Task: estimate the DFT (PBEsol) result for tetragonal Ir3MgNb2 (space group P4/mmm, tetragonal).
Answer: average DOS within approximately ±0.2 eV of the Fermi level 0.786 states/eV per atom

Q: What does MACE-MPA-0 (machine-learned potential) give for the (110) surface of BaSnBi2 (space group Cmcm) (9.0 Å film)?
A: The γ_surf is 0.38 J m⁻².

Q: What does optB88-vdW give for a (10-10)-oriented surface of hexagonal Al3Ge2MnY3 (space group P-62m, hexagonal) (17.9 Å slab) (remark: not the ground state)?
A: The total magnetic moment per atom is 0.23 μB per atom.

Task: estimate the HSE12s result for tetragonal CoFeNi2Pt4 (space group I4/mmm, tetragonal).
Answer: average DOS within approximately ±0.2 eV of the Fermi level 0.265 states/eV per atom, spin polarisation in the vicinity of the Fermi level -21.44 % and highest spin magnetic moment among all atomic sites 3.813 μ_B